Relaxed structures from a DFT study of Ga on As's site next to O on As's site in GaAs (F-43m)

They can include metastable forms, forms that only their symmetry keeps from distorting, and reference structures, such as a clean host or a free molecule. Many lattices were held, and may come from another functional. Learned potentials proposed many of the starting structures, and made any amorphous part.

A supercell with the defect (106 As, 109 Ga and 1 O atoms, net moment 1 μB), relaxed in HSE06:
216
Lattice="0 0 -17.0037 17.0042 0 0 0 -17.0043 0" pbc="T T T"
Ga 14.165 -14.191 -17.002
Ga 11.328 -11.351 -16.995
Ga 16.979 -11.371 -16.972
Ga 8.496 -8.511 -16.994
Ga 11.323 -5.682 -16.98
Ga 2.775 -2.835 -16.992
Ga 14.159 -8.525 -16.943
As 4.132 -7.092 -15.679
As 1.385 -4.388 -15.701
As 1.408 -15.599 -15.588
As 7.078 -15.592 -15.588
As 12.749 -15.608 -15.587
As 4.236 -12.751 -15.59
As 9.905 -12.762 -15.581
As 15.567 -12.783 -15.565
As 1.372 -9.929 -15.576
As 7.06 -9.916 -15.59
As 12.728 -9.946 -15.56
As 9.9 -7.097 -15.572
As 15.633 -7.132 -15.591
As 7.065 -4.264 -15.592
As 12.742 -4.265 -15.58
As 15.572 -1.471 -15.638
As 4.238 -1.434 -15.594
As 9.917 -1.431 -15.59
Ga 0.001 -2.907 -14.259
Ga 5.662 -14.17 -14.175
Ga 11.333 -14.184 -14.169
Ga 17.002 -14.189 -14.16
Ga 14.158 -11.355 -14.151
Ga 2.828 -11.331 -14.177
Ga 8.488 -11.336 -14.169
Ga 5.596 -8.498 -14.228
Ga 11.327 -8.508 -14.155
Ga 2.818 -5.65 -14.186
Ga 8.483 -5.677 -14.166
Ga 14.196 -5.683 -14.207
Ga 11.332 -2.852 -14.168
Ga 5.659 -2.838 -14.17
Ga 2.826 -0.013 -14.174
Ga 8.503 -0.006 -14.176
Ga 14.184 -0.036 -14.194
Ga 16.969 -8.536 -14.13
As 4.243 -15.589 -12.763
As 9.916 -15.595 -12.752
As 15.582 -15.609 -12.754
As 7.077 -12.755 -12.752
As 1.409 -12.748 -12.758
As 4.234 -9.914 -12.759
As 1.412 -7.091 -12.763
As 7.04 -7.098 -12.783
As 12.77 -7.091 -12.767
As 4.246 -4.259 -12.757
As 9.911 -4.265 -12.753
As 15.594 -4.265 -12.773
As 1.4 -1.46 -12.799
As 7.085 -1.42 -12.759
As 12.755 -1.43 -12.76
As 12.742 -12.769 -12.738
As 9.905 -9.924 -12.744
As 15.567 -9.948 -12.718
Ga 2.825 -2.837 -11.353
Ga 0.004 -0.027 -11.353
Ga 5.669 -17 -11.348
Ga 2.831 -14.164 -11.345
Ga 8.502 -14.171 -11.338
Ga 14.171 -14.183 -11.328
Ga 5.662 -11.329 -11.341
Ga 11.331 -11.338 -11.325
Ga 17.001 -11.348 -11.32
Ga 2.822 -8.497 -11.338
Ga 8.481 -8.5 -11.345
Ga 14.162 -8.505 -11.324
Ga -0.001 -5.676 -11.345
Ga 5.661 -5.671 -11.342
Ga 11.349 -5.676 -11.346
Ga 8.509 -2.834 -11.343
Ga 14.181 -2.846 -11.349
Ga 11.345 -0.006 -11.341
As 1.409 -15.579 -9.934
As 7.084 -15.586 -9.922
As 12.754 -15.594 -9.913
As 9.916 -12.754 -9.913
As 15.583 -12.753 -9.904
As 4.245 -12.745 -9.921
As 1.415 -9.918 -9.915
As 7.076 -9.916 -9.915
As 12.75 -9.918 -9.9
As 4.247 -7.086 -9.92
As 9.93 -7.094 -9.924
As 15.586 -7.084 -9.916
As 1.414 -4.253 -9.924
As 7.094 -4.256 -9.937
As 12.763 -4.259 -9.921
As 4.248 -1.413 -9.94
As 9.925 -1.419 -9.922
As 15.59 -1.429 -9.919
Ga 2.84 -16.988 -8.525
Ga 8.514 -16.998 -8.51
Ga 0.004 -14.153 -8.49
Ga 5.671 -14.16 -8.508
Ga 11.342 -14.168 -8.498
Ga 2.83 -11.331 -8.495
Ga 8.504 -11.329 -8.499
Ga 14.173 -11.327 -8.481
Ga -0.001 -8.499 -8.5
Ga 5.659 -8.499 -8.499
Ga 11.352 -8.496 -8.473
Ga 2.835 -5.662 -8.51
Ga 8.516 -5.663 -8.518
Ga 14.177 -5.668 -8.488
Ga 0.004 -2.842 -8.496
Ga 5.688 -2.821 -8.536
Ga 11.351 -2.833 -8.505
Ga 14.178 -0.005 -8.498
As 4.251 -15.573 -7.095
As 9.925 -15.584 -7.084
As 15.591 -15.573 -7.091
As 1.411 -12.717 -7.053
As 7.086 -12.745 -7.083
As 12.756 -12.749 -7.074
As 4.243 -9.912 -7.072
As 9.92 -9.913 -7.071
As 15.598 -9.899 -7.056
As 1.413 -7.074 -7.084
As 7.102 -7.088 -7.099
As 9.928 -4.251 -7.093
As 15.593 -4.256 -7.063
As 4.279 -4.24 -7.124
As 1.419 -1.391 -7.109
As 7.093 -1.408 -7.1
As 12.766 -1.424 -7.076
As 12.793 -7.087 -7.039
Ga -0.001 -16.987 -5.674
Ga 5.687 -16.981 -5.683
Ga 11.349 -17 -5.667
Ga 2.832 -14.161 -5.67
Ga 8.515 -14.157 -5.669
Ga 14.178 -14.165 -5.661
Ga 5.666 -11.333 -5.663
Ga 11.35 -11.323 -5.658
Ga 2.806 -8.501 -5.67
Ga 8.503 -8.497 -5.655
Ga 11.341 -5.664 -5.665
Ga 5.706 -5.641 -5.707
Ga 2.889 -2.785 -5.737
Ga 8.517 -2.821 -5.682
Ga 0.003 -11.283 -5.607
Ga 14.243 -8.473 -5.58
Ga 0.01 -5.672 -5.644
Ga 14.188 -2.827 -5.641
As 1.424 -15.577 -4.254
As 7.096 -15.569 -4.253
As 4.252 -12.752 -4.251
As 4.288 -7.104 -4.286
As 1.422 -4.154 -4.327
As 7.103 -4.241 -4.259
As 4.27 -1.388 -4.269
As 9.924 -1.411 -4.253
As 15.621 -1.401 -4.26
As 12.763 -15.585 -4.243
As 9.927 -12.74 -4.243
As 15.595 -12.744 -4.236
As 7.074 -9.913 -4.241
As 12.77 -9.903 -4.231
As 9.925 -7.085 -4.244
As 12.752 -4.252 -4.24
As 1.421 -9.84 -4.15
As 15.689 -7.053 -4.092
Ga 3.106 -5.358 -3.138
Ga 5.701 -2.794 -2.86
Ga 2.861 -16.972 -2.836
Ga 8.514 -16.99 -2.839
Ga 0.002 -14.176 -2.824
Ga 5.678 -14.155 -2.831
Ga 11.347 -14.163 -2.83
Ga 2.837 -11.343 -2.834
Ga 8.493 -11.337 -2.828
Ga 14.188 -11.321 -2.822
Ga 5.671 -8.505 -2.804
Ga 11.321 -8.518 -2.816
Ga 8.513 -5.663 -2.833
Ga 14.102 -5.676 -2.765
Ga 11.341 -2.825 -2.829
Ga 17.001 -2.825 -2.787
Ga 14.178 -0.02 -2.837
Ga 0.13 -8.42 -2.551
Ga 15.776 -4.36 -1.451
As 4.269 -15.566 -1.415
As 9.92 -15.574 -1.411
As 15.587 -15.597 -1.417
As 1.411 -12.751 -1.409
As 7.055 -12.719 -1.406
As 12.766 -12.745 -1.408
As 4.159 -9.852 -1.416
As 9.905 -9.934 -1.406
As 15.592 -9.916 -1.364
As 7.092 -7.084 -1.416
As 12.723 -7.129 -1.376
As 9.924 -4.255 -1.413
As 4.281 -4.206 -1.393
As 1.453 -1.376 -1.441
As 7.1 -1.403 -1.413
As 12.776 -1.445 -1.407
O 1.197 -7.49 -1.147
Ga 0.106 -6.016 -0.268
Ga 2.577 -8.445 -0.104
Ga 14.207 -2.988 -0.087
Ga 2.823 -14.177 0.001
Ga 8.481 -14.161 -0.001
Ga 5.61 -11.293 0.002
Ga 5.658 -5.699 0
Ga 8.498 -2.849 0
Ga -0.001 -0.022 -0.006
Ga 5.657 -0.005 0.001
Ga 11.342 -0.021 -0.01
